| compound | symmetry | system | theory | remark | result |
|---|---|---|---|---|---|
| diamond-cubic Ge | - | substitutional S neighboring substitutional B, at the measured lattice, charge 0, spin 1/2, about Cs symmetry, nucleus: Ge with 4 Ge at 2.42 to 2.44 Å, 2.42 Å from the atom with the most spin | PBEsol on HSE06 geometries | - | atomic spin population (Voronoi partitioning) 0.035 electrons |
| HfZrO4 | Pc | H at an interstitial site neighboring Y substituting for Zr, polar orthorhombic phase, Hf and Zr in alternate (001) planes, charge -1, spin 1/2, about C1 symmetry, nucleus: Zr with 7 O at 2.11 to 2.28 Å and 1 H at 2.50 Å, with the most spin | DD-PBE0 on HSE06 geometries | not checked against measurements; this charge is never the stable one | ⁹¹Zr nuclear quadrupole coupling constant (NQCC) 28.8 MHz |
| theta-Al2O3 | - | Ni_i diffusion, path: the lowest for long-range travel along one line, charge 0 | HSE06 | not checked against measurements | migration energy barrier 0.48 eV; migration volume (positive if pressure raises the barrier) -0.9 Å³; strain derivative of the migration barrier for biaxial strain in the (001) plane (tensile positive) 35 meV/%; strain derivative of the migration barrier for uniaxial stress along [100] (tensile strain positive) -4 meV/% |
| homogeneous gas-phase protolytic reaction between NbCl5 and CH3SH producing Nb(CH3S)Cl4 and HCl | - | - | transition-state theory with Eckart tunneling on ωB97M-V//ωB97X-D3(BJ) | this method missed its lab check on rates | log10 of the ratio of reaction rate to collision rate at 100 °C in the high-pressure limit -8.0; log10 of the ratio of reaction rate to collision rate at 200 °C in the high-pressure limit -7.4; log10 of the ratio of reaction rate to collision rate at 300 °C in the high-pressure limit -6.9; log10 of the ratio of reaction rate to collision rate at 400 °C in the high-pressure limit -6.6 |
| bare r-TiO2(110) (rutile phase) | - | surface Ti atom (bonded to 5 O, and to N of the adsorbate; 1.2 Å below the adsorbate-free surface's top heavy atom; one of 2 alike) beside reacted Hf(NMe2)4 (split into C6H18HfN3 (on O and Ti) and C2H6N (on Ti)), at a coverage of 0.87/nm² | r²SCAN ΔSCF on r²SCAN+rVV10 geometries | its lab check passed, but had no case like this; its calibration, in a metal, may not carry over; other products may be lower; less sure, as electrons probably drifted into a level that the hole pulls down; less sure for a transition metal in a compound | Ti 2p3/2 core ionization energy (relative to the vacuum level of the surface with no adsorbate, calibrated using one experimental peak) 463.77 eV |
| Mg3CdTe4 | P-43m | Ta at an interstitial site, ordered alloy | r²SCAN+rVV10 with HSE06 band edges | a lower state may be missing; such peaks were too low in GaN | peak photon energy emitted if hole capture by the +1 charge state is radiative 1.39 eV |
| Al2O3/Al0.25Ga0.75N(0001) | - | added S atom (bonded to 1 Al at 2.24 Å and 2 Ga at 2.26 Å; 0.6 Å into the Al0.25Ga0.75N from the interface at the N face (000-1) of Al0.25Ga0.75N) at an N dangling bond (backed by two Ga and one Al) with S in place of the N (charge 0; 0.6 Å into the Al0.25Ga0.75N from the interface at the N face (000-1) of Al0.25Ga0.75N) in a stack | PBEsol ΔSCF on HSE06 geometries | atoms' shifts narrowly missed their lab check; one small model of the interface; the glass has partly ordered | S 2p3/2 core-level energy below the Al0.25Ga0.75N valence band maximum, with one-point calibration to experiment 160.77 eV |
| monoclinic ZrO2 | P21/c | Si substituting for Zr neighboring Al substituting for Zr, charge-state-specific ground-state geometry | DD-r²SCAN | not checked against measurements | relaxation volume ΔV_rel of the -1 charge state, Fermi energy at the valence band edge -3.3 Å³; relaxation volume at charge -1, Fermi level at the bottom of the conduction band -3.6 Å³; sensitivity of the defect formation energy to biaxial tensile strain in the (001) plane, charge state -1, electron chemical potential at the VBM 320 meV/%; rate of change of formation energy with axial tensile strain, stress applied along [100] only, charge -1, electron chemical potential at the valence band maximum 56 meV/% |
| aqueous cleavage of the Si-N bond of SiCl(OH)2-NHSiH3 (a cluster model of nitride with leftover Cl) by OH⁻ with N(CH3)4⁺ | - | 3 more waters included explicitly, 1 mol dm⁻³ etchant with its components already associated, proceeds associatively, not by the lowest path found | ωB97M-V/C-PCM//B3LYP-D4 | this method missed its lab check; ωB97M-V's Si-N barriers are far below those from measured etch rates | Gibbs free energy barrier at 25 °C (largest rise from the reactants or any preceding minimum) 75.1 kJ/mol |
| Pt on Ti's site in amorphous Ru50Ti50 | - | mean over sites | RPBE on r²SCAN geometries | not checked against measurements; a learned potential made the glass; only 1 site gave a value; sites were chosen for an easy hop of the host's atom | dopant–vacancy pair binding energy, adjacent Ti vacancy, positive if attractive 0.09 eV; barrier to jump into a neighbouring Ti vacancy 1.05 eV |
| isolated Zr adatom on the bare AlN(10-10) surface | - | - | r²SCAN+rVV10 | this method missed its lab check on metal adatoms | adsorption energy relative to the free atom (negative = bound) -4.520 eV |
| the reaction SiH2I2* → SiH2I* + I* on Si-terminated Mo3Si(110) precovered with 8.9 Cl per nm² | - | 1.35 nm² cell | rev-vdW-DF2 | this method missed its lab check on clean surfaces' barriers; the layer rearranges into a higher form than its reference, and a lower one may exist | reverse activation energy relative to the separately adsorbed products 1.49 eV; transition-state energy referenced to the vapour-phase reactant 2.52 eV |